First-principles data

Within DD-RSH-CAM, a Pd-on-Al substitution (Pd_Al) in YAG (YAG) [Ia-3d] (Wyckoff 16a site, 6-fold coordinated by O, mean neighbour distance 1.92 Å) is found to have a photoluminescence linewidth at 300 K for recombination of a conduction-band electron with the defect in charge state 0 of 0.88 eV. B on Zr's site in ZrSiO4 [I41/amd] was studied in DD-RSH-CAM (remark: a charge may not be stable; this method missed its lab check on levels), where its photoluminescence linewidth at 300 K for recombination of a conduction-band electron with the defect in charge state 0 equals 0.91 eV.